Simulation summary

Q: What does DFT-r2SCAN give for Al_Li in LiBa3N (P63/mmc, No. 194) (site fraction 1/6)?
A: The substitution energy E_sub is -0.08 eV.

Q: What does DFT (LDA) give for Sn substituting for In in MnIn2TiO6 (P-6m2) (1 in 6)?
A: The substitution energy E_sub is 0.52 eV.

Q: What does DFT (LDA) give for Sb_S in Cd3SSe2 (P-3m1, No. 164) (site fraction 1/4)?
A: The substitution energy E_sub is 1.91 eV.

Task: estimate the DFT-r2SCAN result for Al_B in ScRh3B (R-3m, No. 166) (site fraction 1/7) (remark: doubtful: it includes the strain energy of another functional's geometry).
Answer: substitution energy E_sub 2.83 eV

Task: estimate the PET-OMAD-S (machine-learned potential) result for Nb_Re in ReMoO6 (P4/nmm, No. 129) (site fraction 1/4) (remark: doubtful).
Answer: substitution energy E_sub -2.42 eV

Task: estimate the SevenNet-l3i5 (machine-learned potential) result for Rh_Ni (next to 4 Ni and 8 Ru) in Ru3CoNi4 (P2/m, No. 10) (site fraction 1/16).
Answer: substitution energy E_sub 0.37 eV

Q: What does DFT (LDA) give for Ge_Si in Cu2HgSiSe4 (I-4, No. 82) (site fraction 1/4) (remark: doubtful: it includes the strain energy of another functional's geometry)?
A: The substitution energy E_sub is 0.38 eV.

Task: estimate the SevenNet-l3i5 (machine-learned potential) result for Cl_S (6-fold site) in a sheet of GeBi2S2Te2 (site fraction 1/8).
Answer: substitution energy E_sub -0.34 eV

Task: estimate the PET-OMat-S (machine-learned potential) result for Ga_Ge (site 2 of 2) in GeSi7 (Pm, No. 6) (site fraction 1/4).
Answer: substitution energy E_sub 0.40 eV

Task: estimate the rev-vdW-DF2 result for Ag_Mg (site 1 of 2) in Mg2CdSnO4 (Pm, No. 6) (site fraction 1/8).
Answer: substitution energy E_sub 4.84 eV

Task: estimate the PET-OMat-S (machine-learned potential) result for Se_Br (site 2 of 2) in caesium tetrafluorobromate (C2/m, No. 12) (site fraction 1/4).
Answer: substitution energy E_sub -1.53 eV

Task: estimate the DFT-PBEsol result for P substituting for N in Cu3N (Pm-3m) (1 in 8) (remark: doubtful).
Answer: substitution energy E_sub 0.51 eV

Task: estimate the PET-OMAD-S (machine-learned potential) result for Zn substituting for Ga (site 2 of 2) in Sc3InGa2N6 (Cm) (1 in 4).
Answer: substitution energy E_sub 1.33 eV

Task: estimate the PET-OMAD-S (machine-learned potential) result for Si_In in Mo6InAs (Pm-3, No. 200) (site fraction 1/4).
Answer: substitution energy E_sub -2.10 eV

Task: estimate the DFT-PBEsol result for Bi_Mo (site 2 of 2) in TiMo3N4 (P-6m2, No. 187) (site fraction 1/12).
Answer: substitution energy E_sub 5.92 eV

Task: estimate the SevenNet-l3i5 (machine-learned potential) result for Ti substituting for Hf (next to 6 N) in Hf3TaC2N2 (R-3m) (1 in 12).
Answer: substitution energy E_sub 0.26 eV

Task: estimate the SevenNet-l3i5 (machine-learned potential) result for Fe_Cu (12-fold site) in cuprostibite (dicopper antimonide) (site fraction 1/16).
Answer: substitution energy E_sub 0.49 eV

Q: What does DFT-PBEsol give for Sr_La in orthorhombic lanthanum scandium oxide (site fraction 1/8)?
A: The substitution energy E_sub is 3.66 eV.

Task: estimate the revPBE result for F_O (next to 2 Sb) in TaSbO5 (Pm, No. 6) (site fraction 1/20) (remark: doubtful: it includes the strain energy of another functional's geometry).
Answer: substitution energy E_sub -1.83 eV

Task: estimate the rev-vdW-DF2 result for Al_Si in zinc silicon nitride (R3m, No. 160) (site fraction 1/7) (remark: doubtful: it includes the strain energy of another functional's geometry).
Answer: substitution energy E_sub -0.91 eV

Task: estimate the DFT (LDA) result for As_Si (next to 1 Ge and 3 Si) in GeSi2 (P-3m1, No. 164) (in-plane biaxial strain of -1.2%, (0001) orientation (pseudocubic {111}), 1-in-36 substitution) (remark: doubtful: it includes the strain energy of another functional's geometry).
Answer: substitution energy E_sub 0.43 eV

Q: What does DFT-PBEsol give for Er substituting for Hf in TiHfO4 (F-43m) (1 in 4)?
A: The substitution energy E_sub is 3.21 eV.

Q: What does optB88-vdW give for Zr_Ti (6-fold site) in BST 50/50 (P4mm, No. 99) (site fraction 1/6) (remark: doubtful: it includes the strain energy of another functional's geometry)?
A: The substitution energy E_sub is -0.63 eV.

Q: What does optB88-vdW give for Sb substituting for Sn in kesterite Cu2ZnSnSe4 (I-4) (1 in 4) (remark: doubtful: it includes the strain energy of another functional's geometry)?
A: The substitution energy E_sub is 0.99 eV.

Q: What does RPBE give for Pb substituting for Sn (site 2 of 3) in SnSiC2 (P3m1) (1 in 9) (remark: doubtful: it includes the strain energy of another functional's geometry)?
A: The substitution energy E_sub is 1.80 eV.

Q: What does SevenNet-l3i5 (machine-learned potential) give for Br_Se (10-fold site) in Y2Se2HI (Pmm2, No. 25) (site fraction 1/8) (remark: doubtful: it relaxed to a cell whose proportions differ from the given one's by over 8%)?
A: The substitution energy E_sub is 0.49 eV.

Task: estimate the PBE+D3(BJ) result for Cd_Ga in CuPt-type InGaAs2 (site fraction 1/7) (remark: doubtful: it includes the strain energy of another functional's geometry).
Answer: substitution energy E_sub 0.99 eV

Task: estimate the r2SCAN+rVV10 result for Se_F in lead difluoride (R-3m, No. 166) (biaxial ε_∥ = -3% on (111), doping level 1/16) (remark: doubtful: it includes the strain energy of another functional's geometry).
Answer: substitution energy E_sub 6.43 eV

Task: estimate the DFT-r2SCAN result for Ta_V (6-fold site) in V3B2 (P4/mbm, No. 127) (site fraction 1/18).
Answer: substitution energy E_sub 0.36 eV

Task: estimate the DFT-PBE result for Mo substituting for Nb in Ta4NbN5 (P-6m2) (1 in 4) (remark: doubtful: it includes the strain energy of another functional's geometry).
Answer: substitution energy E_sub 1.38 eV

Task: estimate the DFT-PBE result for In_Si in tetragonal diplatinum silicide (site fraction 1/8) (remark: doubtful).
Answer: substitution energy E_sub 1.82 eV

Q: What does DFT-PBEsol give for Mo substituting for In (site 2 of 2) in bixbyite In2O3 (Ia-3) (1 in 16)?
A: The substitution energy E_sub is 0.68 eV.